DFT results

AgBa4Na3Te4F4 (space group P-42m), (102) slab
functional: r2SCAN+rVV10
surface formation energy: 0.56 J/m2

Ti2HfN3 (space group C2/m), (11-2) slab
functional: r2SCAN
surface formation energy: 1.54 J/m2

K3SbO (space group P1), (111) slab
functional: r2SCAN
surface formation energy: 0.23 J/m2

W4VMnSe12 (space group P-6), (11-23) slab
functional: r2SCAN+rVV10
remark: may be polar
surface formation energy: 0.99 J/m2

MgMnO3 (space group C2/m), (60-1) surface
functional: r2SCAN
remark: may be polar
surface formation energy: 1.19 J/m2

Sr2MgCdSb2Te (space group R3m), (0001) surface
functional: r2SCAN+rVV10
surface formation energy: 0.61 J/m2

ordered HfGe0.5Si1.5 (space group Amm2), (113) slab
functional: r2SCAN
surface formation energy: 1.46 J/m2

InCuHo (space group P-62m), (21-31) slab
functional: r2SCAN
surface formation energy: 1.34 J/m2

Al2Hg3Mg2Li2S9 (space group Cm), (010) slab
functional: r2SCAN+rVV10
surface formation energy: 0.52 J/m2

Sr12Ca4BiAs3Te10 (space group R3m), (11-20) surface
functional: r2SCAN+rVV10
surface formation energy: 0.78 J/m2

Ge2Ta9S6 (space group P-62m), (10-10) slab
functional: r2SCAN
surface formation energy: 0.74 J/m2

BaSrScGaSnO3 (space group P4/nmm), (102) surface
functional: r2SCAN
surface formation energy: 0.64 J/m2

SnZnRu2 (space group P4/mmm), (110) slab
functional: r2SCAN+rVV10
surface formation energy: 1.81 J/m2

Cu6GeMoS8 (space group F-43m), (110) surface
functional: r2SCAN
surface formation energy: 0.55 J/m2

Sn3Ni2Mn2 (space group Pnma), (103) slab
functional: r2SCAN
surface formation energy: 1.01 J/m2

IrTi (space group Cmcm), (111) slab
functional: r2SCAN
surface formation energy: 2.32 J/m2

NdSb (space group Fm-3m), (100) surface
functional: r2SCAN+rVV10
surface formation energy: 0.72 J/m2

W2In6TeO18 (space group P321), (11-20) slab
functional: r2SCAN
surface formation energy: 1.25 J/m2

Ca4TeO7 (space group P21), (100) slab
functional: r2SCAN
remark: perhaps lowered by a distortion
surface formation energy: 1.23 J/m2

PtNiLa2O6 (space group P21/c), (11-3) slab
functional: r2SCAN
surface formation energy: 1.47 J/m2

Pd6B (space group C2/c), (13-3) slab
functional: r2SCAN+rVV10
surface formation energy: 1.98 J/m2

Ta2Zr4BeBr12 (space group P-1), (001) slab
functional: r2SCAN+rVV10
surface formation energy: 0.21 J/m2

NiTb4Li (space group Cmc21), (001) slab, alternative termination
functional: r2SCAN
surface formation energy: 0.72 J/m2

CuSb (space group Pmma), (001) slab
functional: r2SCAN
surface formation energy: 0.07 J/m2

TaSc4C4 (space group C2/m), (101) slab
functional: r2SCAN
surface formation energy: 1.37 J/m2

Ta12ScBi3O36 (space group Pm), (101) slab
functional: r2SCAN
surface formation energy: 0.93 J/m2

ordered GeTe0.5Se0.5 (space group R3m), (11-20) slab
functional: r2SCAN
surface formation energy: 0.33 J/m2

Ni4YB (space group P6/mmm), (10-11) slab, ISPIN = 1
functional: r2SCAN
surface formation energy: 2.16 J/m2

ordered CsGaTe0.5Se1.5 (space group P1), (1-20) slab
functional: r2SCAN
surface formation energy: 0.14 J/m2

TaAuCu2Te4 (space group P-42m), (100) slab
functional: r2SCAN+rVV10
surface formation energy: 0.53 J/m2

LaAs (space group Pm-3m), (211) surface
functional: r2SCAN+rVV10
surface formation energy: 0.70 J/m2

Ga4CuLi3S8 (space group P-4), (100) slab
functional: r2SCAN
surface formation energy: 0.76 J/m2